According to GW (G0W0@PBE), Ba2BrInO3 (P4/nmm) has a calculated band gap of 3.07 eV.
At the PET-MAD-S 1.6 (machine-learned potential) level, LiNOZr (P-6m2) shows a lowest optical phonon at the zone centre (negative if imaginary) of 257.6 cm⁻¹, a mean lattice thermal conductivity at 300 K of 23.97 W/(m K), a lattice thermal conductivity across the c axis at 300 K of 18.26 W/(m K), a lattice thermal conductivity along the c axis at 300 K of 35.39 W/(m K) and a mean lattice thermal conductivity at 300 K with a single isotope of each element of 24.52 W/(m K).
According to MACE-MPA-0 (machine-learned potential), CoFe2NiPd2 (P4mm) (remark: without LO-TO splitting) has a highest zone-center phonon frequency of 228 cm-1.
At the rev-vdW-DF2 level, Hg5Zn2Te7 (I-4m2) shows a volume of 34.7 Å³/atom.